First-principles data

We ran r2SCAN+rVV10 with HSE06 band edges on iron substituting for germanium (Fe_Ge) in monoclinic LaInGeS4 (#4) (in the growth that favours it most) and found that its E_form at the VBM (q = -4) is 7.73 eV. When lithium substituting for magnesium (Li_Mg) in rhombohedral ordered Mg0.5Cd0.5Te (#160) (in the growth that favours it most) is calculated with r2SCAN+rVV10 with HSE06 band edges, the E_form at the VBM (q = +1) is 1.63 eV, the E_form at the VBM (q = 0) is 1.20 eV and the E_form at the VBM (q = -1) is 1.31 eV. When S on Bi's site in KBiS2 (R-3m) (in the growth that favours it most) is calculated with r2SCAN+rVV10 with HSE06 band edges (remark: further charges may be stable), the E_form at the VBM (q = +1) is 0.59 eV, the E_form at the VBM (q = 0) is 1.75 eV and the E_form at the VBM (q = -1) is 2.81 eV. We ran r2SCAN with HSE06 band edges on lithium substituting for magnesium (Li_Mg) in hexagonal Mg2Mo3O8 (#186) (site 2b at 1/3 2/3 0, in the growth that favours it most) and found that its E_form at the VBM (q = -1) is 1.52 eV. We ran r2SCAN with HSE06 band edges on a germanium-on-silicon antisite (Ge_Si) in tetragonal Be2GeSiAs4 (#82) (in the growth that favours it most) and found that its E_form at the VBM (q = 0) is 0.01 eV. When Sr vacancy in SrThBr6 (Pmma) (in the growth that favours it most) is calculated with r2SCAN+rVV10 with HSE06 band edges, the E_form at the VBM (q = 0) is 3.07 eV, the E_form at the VBM (q = -1) is 3.86 eV and the E_form at the VBM (q = -2) is 5.24 eV. When Cr on Ag's site in Ag6SiO4(SeO4) (I41/amd) (site 16f at 0.2 0 0, in equilibrium with the phases into which the crystal would decompose) is calculated with r2SCAN with HSE06 band edges (remark: further charges may be stable), the E_form at the VBM (q = +3) is 4.57 eV and the E_form at the VBM (q = +1) is 3.62 eV. We ran r2SCAN+rVV10 with HSE06 band edges on nitrogen substituting for selenium (N_Se) in tetragonal AgMg2InSe4 (#121) (in the growth that favours it most) (remark: further charges may be stable) and found that its E_form at the VBM (q = +1) is 3.93 eV, its E_form at the VBM (q = 0) is 3.56 eV and its E_form at the VBM (q = -1) is 4.21 eV.